ScTi4In5 [P4/mmm] / optPBE-vdW (remark: doubtful) / electronic DOS in a window of about ±0.2 eV centered on the Fermi energy: 0.799 states/eV per atom / spin polarisation in the vicinity of the Fermi level: 7.78 % / highest spin magnetic moment among all atomic sites: 0.408 μB